DFT results

CaZnHf<sub>2</sub>N<sub>4</sub> in Cmcm, indium replacing zinc, 1 in 4; PBEsol; substitution energy: 2.44 eV
Mg<sub>2</sub>WO<sub>5</sub> in Cmcm, fluorine replacing oxygen (3-fold site), 1 in 30; PBEsol; computed widest gap near the Fermi level: 2.394 eV; computed gap between filled and empty levels: 0.000 eV
InGa3Se3S in Pm, sheet, 2 layers; PET-OMat-S+D3(BJ) (machine-learned potential); cleavage energy: 0.30 J/m2
Au<sub>2</sub>Ag<sub>12</sub>In<sub>5</sub> in C2/m; r2SCAN; volume: 19.2 Å³/atom
Ni2SiO4 in Fd-3m, W substituting for Ni, 12.5% W; r2SCAN+rVV10; net spin moment of the cell: 16 μB
Nb<sub>2</sub>TiVS<sub>6</sub>O<sub>2</sub> in C2/m; MS0; magnetic moment: 0.19 μB/atom
SrLa<sub>2</sub>Cu<sub>6</sub> in P6/mmm, (10-10) facet, 19.1 Å film; r2SCAN+SOC; density of states within about 0.2 eV of the Fermi level: 0.690 states/eV per atom
SrSiAs<sub>2</sub>, (110)-oriented film, about 10 Å thick (on the ordered crystal's own axes); HSE06; electron affinity: 2.92 eV